NaAlSe2 (110) (space group I-42d), d_slab = 11.7 Å
functional: PBEsol
electron affinity: 2.99 eV

In2MnNiO6 (010) (space group P21/c), d_slab = 10.6 Å
functional: r2SCAN
electron affinity: 4.92 eV